DFT results

According to PBE0-D3(BJ)//ωB97X-D3(BJ), the gas-phase dissociative ionization e⁻ + Ga(MeCp) → Ga⁺ + MeCp + 2 e⁻ (remark: not checked against measurements) has a thermochemical threshold Eth(0 K) of 9.52 eV.
According to r2SCAN-D4//ωB97X-D3(BJ), the gas-phase dissociative ionization e⁻ + SiCl(OEt) → Si(OEt) + Cl⁺ + 2 e⁻ (remark: not checked against measurements) has a thermochemical threshold Eth(0 K) of 17.65 eV.
At the r2SCAN-D4//ωB97X-D3(BJ) level, the gas-phase dissociative electron attachment e⁻ + C2HF3 → CF2=CH⁻ + F (parent molecule: trifluoroethylene) (remark: not checked against measurements) shows a thermochemical threshold Eth(0 K) of 3.27 eV.
At the ωB97M-V//ωB97X-D3(BJ) level, the gas-phase dissociative ionization e⁻ + Hf(NMe2)3(OH) → Hf(NMe2)3 + OH⁺ + 2 e⁻ (remark: not checked against measurements) shows a thermochemical threshold Eth(0 K) of 18.82 eV.